In₅AlP₄Sb₂ (Pmm2), neutral aluminum-on-antimony antisite defect, 24-atom cell, from the pure elements; WC (remark: doubtful: it includes the strain energy of another functional's geometry); energy of formation: 1.70 eV
Y₃AlN (Cmcm), neutral yttrium monovacancy (15-fold site), 30-atom cell, from the pure elements; r²SCAN+SOC; energy of formation: 2.81 eV
GaAlSeS (P3m1), neutral S vacancy, 36-atom cell, from the pure elements; r²SCAN+D3(BJ); energy of formation: 4.43 eV
SrIn₅ (F-43m), neutral indium interstitial, 24-atom cell, In-rich; HSE06 (remark: doubtful: it includes the strain energy of another functional's geometry); energy of formation: 0.30 eV
AgGa₆Sn (P4/mmm), neutral gallium monovacancy (next to 2 Ag, 8 Ga and 2 Sn), 32-atom cell, from the pure elements; HSE06 (remark: doubtful: it includes the strain energy of another functional's geometry); energy of formation: 0.18 eV
TiCo2NiSi2 (P21/m), neutral Co-on-Ni antisite, 24-atom cell, from the pure elements; PET-OMat-S (machine-learned potential); energy of formation: 0.06 eV
Nb₄W₃ (P1), neutral niobium monovacancy (site 2 of 4), 35-atom cell, W-rich; PBEsol (remark: doubtful: it relaxed to a cell whose proportions differ from the given one's by over 8%); energy of formation: 4.14 eV
Ag₃GaBi₃S₈ (R-3m), neutral gallium-on-sulfur antisite defect (5-fold site), 30-atom cell, from the pure elements; r²SCAN+D3(BJ)-ATM (remark: doubtful: it includes the strain energy of another functional's geometry); energy of formation: 0.87 eV
ordered Hf₃.₅Zr₀.₅N₃ (Pm), neutral interstitial oxygen atom, 28-atom cell, from the pure elements; HSE06 (remark: doubtful: it includes the strain energy of another functional's geometry); energy of formation: -4.75 eV
In₃NAsSb (Cm), neutral indium monovacancy (site 1 of 3), 36-atom cell, from the pure elements; PBEsol; energy of formation: 0.98 eV
SrPd2Au4 (I4/mmm), neutral Pd vacancy, 28-atom cell, from the pure elements; PBEsol; energy of formation: 1.46 eV
HfTiSnS₆, neutral titanium-on-hafnium antisite defect in a sheet, 36-atom cell, from the pure elements; PBEsol; energy of formation: 0.83 eV
AuAgS₄ (P2/c), neutral silver-on-gold antisite defect, 24-atom cell, from the pure elements; r²SCAN+D3(BJ)-ATM; energy of formation: 0.38 eV
Sr₂AgZn (P4/mmm), neutral silver monovacancy, 32-atom cell, from the pure elements; N12 (remark: doubtful: it includes the strain energy of another functional's geometry); energy of formation: 0.55 eV
TaMoCo₄Pt₂ (Amm2), neutral platinum-on-tantalum antisite defect, 32-atom cell, from the pure elements; r²SCAN; energy of formation: 1.57 eV
Hf₄SnSe₉Te (Cm), neutral selenium monovacancy (site 9 of 9), 30-atom cell, from the pure elements; vdW-DF-cx (remark: doubtful: it includes the strain energy of another functional's geometry); energy of formation: 2.99 eV
Sc4TiAl3 (P4/mmm), neutral Ti vacancy, 32-atom cell, from the pure elements; rev-vdW-DF2 (remark: doubtful: it includes the strain energy of another functional's geometry); energy of formation: 0.16 eV
Co₂Ni₃Cu₂ (I4mm), neutral nickel-on-copper antisite defect (next to 8 Cu and 4 Ni), 35-atom cell, from the pure elements; PET-OMat-S (machine-learned potential); energy of formation: 0.02 eV
InGa₂Al₂N₅ (Imm2), neutral indium-on-aluminum antisite defect, 30-atom cell, from the pure elements; r²SCAN+rVV10; energy of formation: 3.52 eV
Sc₄Ir₂Pt (R-3m), neutral scandium monovacancy (11-fold site), 28-atom cell, from the pure elements; PET-OMAD-S (machine-learned potential); energy of formation: 3.11 eV
WSeS (P-6m2), neutral W-on-S antisite, 24-atom cell, from the pure elements; PET-OMat-S (machine-learned potential) (remark: doubtful: it includes the strain energy of another functional's geometry); energy of formation: 5.82 eV
Sc₃Pt₂Au (P4/mmm), neutral gold-on-platinum antisite defect, 24-atom cell, from the pure elements; r²SCAN; energy of formation: 0.90 eV
La4PtPd3 (Pmm2), neutral La vacancy (next to 3 Pd and 4 Pt), 32-atom cell, from the pure elements; PBEsol (remark: doubtful); energy of formation: 3.02 eV
FePdNi₆ (P-6m2), neutral iron-on-nickel antisite defect (site 1 of 2), 24-atom cell, from the pure elements; r²SCAN (remark: doubtful: it includes the strain energy of another functional's geometry); energy of formation: -0.25 eV
Cd₅HgSe₄Te₂ (Cm), neutral tellurium interstitial, 36-atom cell, from the pure elements; HSE06; energy of formation: 1.84 eV
KTlCl₂ (P4/mmm), neutral interstitial copper atom, 32-atom cell, from the pure elements; SCAN+rVV10 (remark: doubtful: it includes the strain energy of another functional's geometry); energy of formation: 2.40 eV
YGa₄Al (Pmma), neutral aluminum-on-gallium antisite defect (next to 1 Al, 8 Ga and 3 Y), 48-atom cell, from the pure elements; PET-OMAD-S (machine-learned potential); energy of formation: 0.10 eV
NbWMoS₆ (P3m1), neutral niobium-on-molybdenum antisite defect, 36-atom cell, from the pure elements; rev-vdW-DF2 (remark: doubtful: it includes the strain energy of another functional's geometry); energy of formation: -0.62 eV
Mg₅Ag₄Cu (P4/mmm), neutral magnesium monovacancy (site 3 of 3), 40-atom cell, from the pure elements; MACE-MPA-0 (machine-learned potential); energy of formation: 1.58 eV
Ti4NbMo3C4 (R3m), neutral Nb-on-Mo antisite, 24-atom cell, from the pure elements; OFR2 (remark: doubtful: it includes the strain energy of another functional's geometry); energy of formation: -0.58 eV
SrZnBiSb (C2/m), neutral strontium monovacancy, 32-atom cell, from the pure elements; SOGGA (remark: doubtful: it includes the strain energy of another functional's geometry); energy of formation: 3.15 eV
IrCu₇ (Fm-3m), neutral copper-on-iridium antisite defect, 32-atom cell, Cu-rich; r²SCAN; energy of formation: 0.05 eV